{"compound": "Ca3Sn2O7", "space_group": "Cmmm", "method": "MACE-MPA-0 (machine-learned potential)", "lowest optical phonon at the zone centre (negative if imaginary) [cm⁻¹]": -155.2}